Simulation summary

Si (elemental silicon), H interstitial, μ_tot(q = 0) = 1 μB, μ_tot(q = -1) = 0 μB, q = 0 in a metastable atomic configuration | r2SCAN + one-dimensional multiphonon theory with HSE06 coupling (remark: one charge is never the lowest (negative U); from an extrapolated curve; other routes probably dominate; such values missed their lab check badly, and real capture can be far faster) | direct nonradiative multiphonon hole capture cross section at T = 300 K, initial charge state -1: 3.1e-14 cm²